First-principles data

| compound | space group | system | method | theoretical energy gap [eV] | expt. |
|---|---|---|---|---|---|
| Zn2GeO4 | I-42d | ISPIN = 1 | r2SCAN+U | 2.57 | Zn2GeO4 (willemite, R-3): band gap 4.6 eV |
| TiGaSc2O6 | P-31c | - | r2SCAN+U | 3.31 | - |
| Nb2InBaN5 | P21 | - | r2SCAN | 2.14 | - |
| VK2O2S | Cmcm | - | HSE06 | 2.41 | - |